DFT results

Compound & Space group & Case & Functional & Remark & Result \\
\hline
rutile MoO2 & - & on the lattice of PtO2 & PBEsol & doubtful & DOS near EF (about ±0.2 eV) 0.453 states/eV per atom \\
rhombohedral InAlNBr & R3m & on the lattice of NaAlNBr & rev-vdW-DF2 & - & DOS near EF (about ±0.2 eV) 0.322 states/eV per atom; mean Fermi velocity ⟨vF⟩ 3.717 10⁵ m/s \\
WC-type HfS & P-6m2 & - & r²SCAN & doubtful & DOS near EF (about ±0.2 eV) 0.062 states/eV per atom \\
monoclinic IrMoNi2Si4 & Pm & on the lattice of IrCoNi2Si4 & PBEsol & - & DOS near EF (about ±0.2 eV) 0.480 states/eV per atom \\
simple cubic Si & - & - & LDA & - & DOS near EF (about ±0.2 eV) 0.423 states/eV per atom; mean Fermi velocity ⟨vF⟩ 13.16 10⁵ m/s \\
Co2SiGe & Pmc21 & +0.8% uniaxial strain along [100] & LAK & - & DOS near EF (about ±0.2 eV) 0.616 states/eV per atom \\
tetragonal SrRu2PbO6 & P4/mmm & at 2 GPa & WC & - & DOS near EF (about ±0.2 eV) 1.022 states/eV per atom \\
hexagonal Co3Pd & P-6m2 & - & r²SCAN & - & DOS near EF (about ±0.2 eV) 0.794 states/eV per atom; mean Fermi velocity ⟨vF⟩ 3.570 10⁵ m/s; electron spin polarization in an energy window around EF -66.02 %; maximum site-projected spin moment 1.953 μB \\